- Pt4PdZn5 in P4/mmm, (110) surface, 8.0 Å film: HISS electron work function 4.6 eV
- ZrCoGe in Pnma, (010) surface, 5.8 Å film: DFT (r2SCAN) electron work function 4.2 eV
- (110) CrTaC2 surface in P4/mmm, no. 123, 8.6 Å thick film: r2SCAN+SOC (remark: doubtful) electron work function 4.1 eV
- (110) NbRu3Ge2 surface in P4/mmm, no. 123, 10.6 Å thick film: hybrid DFT (HSE06) electron work function 4.5 eV
- Pd4Au2Cu5 in C2/m, (100) surface, 19.2 Å film: DFT (PBEsol) electron work function 4.8 eV
- Ag2HfCl6, Zn substituting for Ag in a sheet, 1 in 8: DFT (PBEsol) electron work function 4.3 eV
- ordered PtS0.75Se1.25, Sb_Pt (site 3 of 4) in a sheet, 1 of 12 replaced: r2SCAN+rVV10 (remark: doubtful) electron work function 4.5 eV
- NbMoS4 in Cm, no. 8, two-dimensional (2D) nanosheet, 2L: r2SCAN+D3(BJ) electron work function 6.2 eV
- H2Cd2O3, V_H× in a sheet, 28-atom supercell: r2SCAN+D4 (remark: doubtful) electron work function 4.8 eV
- MgCu4P2 in P42/mnm, (001) surface, 7.4 Å film: DFT (PBEsol) (remark: doubtful) electron work function 5.0 eV
- VP4 in C2/c, (001) surface, 5.4 Å film: DFT (LDA) electron work function 5.3 eV
- (110) VCu3O6 surface in Cmc2_1, no. 36, 13.2 Å thick film: DFT (PBEsol) electron work function 6.3 eV
- (11-20) ordered Ga0.5Al0.5As surface in P-3m1, no. 164, 7.5 Å thick film: DFT (LDA) electron work function 5.4 eV
- (001) Pd6CuGa5 surface in P2/m, no. 10, 6.1 Å thick film: DFT (PBEsol) electron work function 4.7 eV
- RhZn2Ga in P63/mmc, (11-20) surface, 10.4 Å film: DFT (LDA) electron work function 4.5 eV
- (10-10) Mg3La3AuIn2 surface in P-62m, no. 189, 6.6 Å thick film: BLYP electron work function 1.9 eV
- MnFe3Co in Imm2, (100) surface, 6.0 Å film: DFT (LDA) (remark: doubtful) electron work function 4.5 eV
- MgScCu2Ga2 in P-3m1, (11-20) surface, 6.4 Å film: DFT (LDA) electron work function 4.6 eV
- (11-20) Hf4AlC2Te surface in P-6m2, no. 187, 8.4 Å thick film: DFT (r2SCAN) electron work function 3.6 eV
- (101) Ta4VMn5 surface in P4/mmm, no. 123, 11.7 Å thick film: MVS electron work function 3.8 eV
- (110) HfCrFeAl surface in F-43m, no. 216, 6.5 Å thick film: mBEEF (remark: doubtful) electron work function 4.4 eV
- (010) ordered Hf0.5Zr0.5WC2 surface in C2/m, no. 12, 7.9 Å thick film: HSE12s electron work function 3.6 eV
- (001) TaTi2O6 surface in P4_2/mnm, no. 136, 13.4 Å thick film: hybrid DFT (HSE06) electron work function 3.2 eV
- ErPd2Sn, (110)-oriented film, thickness: approx. 9 Å: DFT (PBEsol) electron work function 3.2 eV
- YPt2Cu2 in I4/mmm, (100) surface, 5.6 Å film: mTASK (remark: doubtful) electron work function 3.1 eV
- (110) Nb3MoRu surface in Cmcm, no. 63, 8.7 Å thick film: vdW-DF-cx electron work function 3.6 eV
- TiTa2Ru4Al, (110)-oriented film, thickness ≈ 9 Å, Ga substituted for the outermost Al: SOGGA electron work function 4.5 eV
- Ca5LaN4 in C2/m, (010) surface, 5.4 Å film: hybrid DFT (HSE06) electron work function 2.2 eV
- (110) ordered LaIn0.5Ga0.5 surface in P4/mmm, no. 123, 8.0 Å thick film: MS-PBEl electron work function 3.2 eV
- Rh2Pt7 in P-31m, (10-10) surface, 4.1 Å film: DFT (PBEsol) electron work function 5.2 eV
- Ir6Al2B, (111)-oriented film, thickness ≈ 9 Å, indices referred to the ordered cell, Cd substituted for the outermost Al: MS-PBEl electron work function 5.1 eV
- (001) Y3Te2S2 surface in C2/m, no. 12, 14.4 Å thick film: DFT (r2SCAN) electron work function 4.1 eV